Calculated properties

Compound	Space group	System	Theory	Remark	Result	observed
PbO (lead oxide)	Ibam, orthorhombic	-	r²SCAN	-	energy of formation -1.24 eV per atom	PbO (phase not stated): formation enthalpy -52.1 kcal/mol (298 K)
Ti-Os compound Ti₅Os₄	P3̄m1, trigonal	-	r²SCAN	-	volume 14.8 Å³ per atom	-
TiGeF₆	P2₁3, cubic	-	r²SCAN	-	volume 16.6 Å³ per atom	-
Ir-Pd-Au-Zn compound IrPd₆Au₂Zn₉	Cmmm, orthorhombic	(100)-oriented surface	r²SCAN	-	surface energy 1.38 J/m²	-
Heusler Rh₂MnPb (331)	-	-	r²SCAN	-	surface energy 1.37 J/m²	-
Zr₄TlC₂ (zirconium thallium carbide)	P6₃/mmc, hexagonal	(101̄3)-oriented surface	r²SCAN	-	work function 3.25 eV	-
AgAu₂NbTe₄ (silver gold niobium telluride)	P4̄2m, tetragonal	-	r2SCAN+rVV10	-	volume 30.6 Å³ per atom	-
LuAsO₄	I4₁/a, tetragonal	-	r²SCAN	-	energy of formation -2.56 eV per atom	-
CeTe2I2	C2/m	-	r2SCAN+rVV10	-	energy of formation -1.10 eV per atom	-
Mn₅Si₃C	P6₃/mcm, hexagonal	-	r²SCAN	-	energy of formation -0.25 eV per atom	-
Sc3RhO6	R-3	-	r²SCAN	-	net moment 0.00 μB per atom	-
Ru-Pt compound Ru₃Pt	Pmma, orthorhombic	(001)-oriented surface	r²SCAN	on (001), next to Pt	barrier to splitting gaseous H2O in r2SCAN 0.54 eV; barrier to splitting adsorbed H2O in r2SCAN 0.84 eV; transition-state energy for splitting H2O in r2SCAN 0.54 eV; energy of H2O's fragments side by side in r2SCAN 0.36 eV	-
Ti4TaGe3	I4/mcm	(411) surface	r²SCAN	-	work function 3.96 eV	-
YNb₃O₆ (yttrium niobium oxide)	P6₃/mcm, hexagonal	-	r²SCAN	-	net moment 0.00 μB per atom	-
LiCa2YS4	Cmmm	-	r²SCAN	-	energy of formation -2.28 eV per atom	-
Tb-Pt-Sn compound Tb₆Pt₄Sn₃	I4/mcm, tetragonal	-	r²SCAN	4f moments left out	net moment 0.08 μB per atom	-